Computed values

We ran MACE-MPA-0 (machine-learned potential) on LaAgN (P4/nmm) (remark: doubtful: it relaxed to a cell whose proportions differ from the given one's by over 8%) and found that its lowest zone-center optical phonon frequency (negative if imaginary) is 23.76 cm-1.